DFT results

| Crystal | Space group | Method | Formation energy [eV/atom] |
|---|---|---|---|
| BaLa2MgO5 | I4/mcm | DFT-r2SCAN | -3.30 |